At the rev-vdW-DF2//r²SCAN+rVV10 level, the reaction AlCl2* + F* + SiCl4(g) → AlCl3* + SiFCl3(g) at a top Al atom (originally bonded to 5 F) on α-AlF3(01-12) at its fivefold site (1.92 nm² cell) (remark: not checked against measurements; a state may be metastable) shows a ΔE of ligand uptake of 0.92 eV. According to ωB97M-V//r²SCAN+rVV10, the reaction GaBr2* + F* + SiBr4(g) → GaBr3* + SiFBr3(g) at a top Ga atom (originally bonded to 3 F and 2 O) on fluorinated β-Ga<sub>2</sub>O<sub>3</sub>(010), θ(F) = 11.6 nm⁻² (1.37 nm² surface cell) (remark: not checked against measurements; a state may be metastable; the surface is metastable, as it has a lower form) has a ΔE of ligand uptake of -0.20 eV. At the ωB97M-V//r²SCAN+rVV10 level, the reaction HfCl2* + F* + SiCl4(g) → HfCl3* + SiFCl3(g) at a top Hf atom (originally bonded to 5 F and 1 O) on a-HfO<sub>2</sub> with 6.7 F/nm² (1.19 nm² surface cell) (remark: not checked against measurements; a state may be metastable; one patch of a glass that a learned potential made; the surface is metastable, as it has a lower form) shows a ΔE of ligand uptake of -0.27 eV. According to rev-vdW-DF2//r²SCAN+rVV10, the reaction Al(C2H5)* + F* + C2H6(g) → Al(C2H5)2* + HF(g) at a top Al atom (originally bonded to 3 F and 3 O) on fluorinated α-Al2O3(0001), with 10.2 F per nm² (in a rebuilt form of the surface, 1.37 nm² cell) (remark: not checked against measurements; a state may be metastable; the starting site has a lower form; the surface has many rebuilt forms, and lower ones may exist) has a ΔE of ligand uptake of 2.93 eV. At the r²SCAN+rVV10 level, the reaction ZrCl* + F* + SiCl4(g) → ZrCl2* + SiFCl3(g) at the added Zr atom (originally bonded to 6 F) on β-ZrF<sub>4</sub>(100) with one additional formula unit of ZrF<sub>4</sub> (1.54 nm² surface cell) (remark: not checked against measurements) shows a ΔE of ligand uptake of -0.26 eV. According to r²SCAN+rVV10, the reaction Sc(acac)2* + Hacac(g) → Sc(acac)3* + H* (on O) at a top Sc atom (originally bonded to 5 O) on bare bixbyite Sc<sub>2</sub>O<sub>3</sub>(111) surface (1.67 nm² surface cell) (remark: not checked against measurements; a state may be metastable; the last uptake includes an O atom's return to its site) has a ΔE of ligand uptake of -0.86 eV. At the HSE06-D3(BJ)//r²SCAN+rVV10 level, the reaction Ca* + F* + SiCl4(g) → CaCl* + SiFCl3(g) at a top Ca atom (originally bonded to 7 F) on CaF<sub>2</sub>(111) facet (1.52 nm² surface cell) (remark: not checked against measurements) shows a ΔE of ligand uptake of -0.76 eV. At the HSE06-D3(BJ)//r²SCAN+rVV10 level, the reaction In* + F* + SiBr4(g) → InBr* + SiFBr3(g) at a top In atom (originally bonded to 3 O and 3 F) on fluorinated (111)-oriented slab of bixbyite In<sub>2</sub>O<sub>3</sub> with 3.4 × 10¹⁴ fluorine atoms per cm² (1.78 nm² surface cell) (remark: not checked against measurements) shows a ΔE of ligand uptake of -1.22 eV. According to r²SCAN+rVV10, the reaction Ni* + NMe3(g) → Ni(NMe3)* at a top Ni atom (originally bonded to 5 Cl) on NiCl2(10-14) (1.44 nm² cell) (remark: not checked against measurements) has a ΔE of ligand uptake of -1.29 eV. According to ωB97M-V//r²SCAN+rVV10, the reaction La* + F* + C2H6(g) → La(C2H5)* + HF(g) at a top La atom (originally bonded to 9 F) on LaF<sub>3</sub>(0001) facet (1.33 nm² surface cell) (remark: not checked against measurements) has a ΔE of ligand uptake of 2.97 eV. At the HSE06-D3(BJ)//r²SCAN+rVV10 level, the reaction Zr(C2H5)* + F* + Zn(C2H5)2(g) → Zr(C2H5)2* + ZnF(C2H5)(g) at a top Zr atom (originally bonded to already come out onto the surface, 6.4 Å from its site, and has 6 F) on ZrO<sub>2</sub>(-111) (monoclinic, fluorinated surface, 18.0 F/nm²) (for a reconstructed variant of the surface, lateral cell area 1.33 nm²) (remark: not checked against measurements; includes a rearrangement of the surface; the surface has many rebuilt forms, and lower ones may exist; the surface is metastable, as it has a lower form) shows a ΔE of ligand uptake of 1.14 eV. At the RPBE//r²SCAN+rVV10 level, the reaction Zr* + F* + Si(CH3)3(OCH3)(g) → Zr(OCH3)* + SiF(CH3)3(g) at a top Zr atom (originally bonded to 6 F) on ZrF<sub>4</sub>(100) in the β phase (1.54 nm² surface cell) (remark: not checked against measurements) shows a ΔE of ligand uptake of -0.47 eV.